According to r²SCAN, MgPtSr (space group P-62m, hexagonal) has a λ_dip (reflectance) of 420 nm and a reflectance at the local minimum of the reflection spectrum of 38 %.
At the r2SCAN+rVV10 level, Cl5CsPb (space group Immm, orthorhombic) shows an effective hole mass parallel to b of 2.5 m0, a hole effective mass along a of 3.7 m0 and a hole eff. mass (c direction) of 28 m0.
According to r²SCAN, Cu2In9Y3 (space group Immm, orthorhombic) has an absorption cross section per particle volume (C_abs/V) for a small sphere immersed in water, 400 to 700 nm of 11 μm²/μm³ and an absorption cross section per particle volume (C_abs/V) for a small sphere immersed in water, 700 to 1350 nm of 3.8 μm²/μm³.
At the r²SCAN level, CaIn9Rh2 (space group P6/mmm, hexagonal) shows a mean Ca Bader volume of 19.2 Å³, a mean Rh Bader volume of 20.3 Å³ and a mean In Bader volume of 25.1 Å³.
At the r²SCAN level, Ca2NPdRh (space group P4/mmm, tetragonal) shows a spectral width of the indefinite-permittivity range of 0.00 eV and an average interband contribution to Im(ε) in the 800–2500 nm range of 31.
At the r²SCAN level, Ba2O15P5Rb (space group Pc, monoclinic) shows a C44 of 22.9 GPa, a C55 of 24.3 GPa, a C66 of 23.1 GPa, a C15 of 2.5 GPa, a C25 of 1.0 GPa and a C35 of 6.4 GPa.
At the r²SCAN level, ZrPd12Al3 (space group P4/mmm) shows an unscreened Drude plasma frequency ħω_p of 3.66 eV, a smallest principal value of unscreened ħω_p of 2.60 eV, a fraction of incident sunlight absorbed by an opaque specimen of 40 %, a fraction of daylight transmitted by a 10-nm-thick film of 13 %, a spectral width of the indefinite-permittivity range of 0.00 eV and an average interband contribution to Im(ε) in the 800–2500 nm range of 32.
According to r2SCAN+U, F7Fr3Np (space group Cm, monoclinic) has a minimum Np–F interatomic distance of 2.21 Å and a minimum Fr–F interatomic distance of 2.97 Å.